Computed values

compound  case  functional  remark  common logarithm of the forward rate coefficient in s⁻¹, with zero-point correction, at 125 °C  common logarithm of the forward rate coefficient in s⁻¹, with zero-point correction, at 400 °C  log10 kr (s⁻¹, ZPE-corrected, T = 125 °C)  log10 kr (s⁻¹, ZPE-corrected, T = 400 °C)
near-interface oxygen vacancy in a-Al2O3/a-InGaZnO4  6.6 Å into the amorphous InGaZnO4 from interface 2, total charge +1, reaction: H in the O vacancy → the vacancy + H on a nearby anion  HISS + transition-state theory with a kT/h prefactor  one path at one site in one model; not checked against measurements  -10.8  -0.9  -3.7  3.3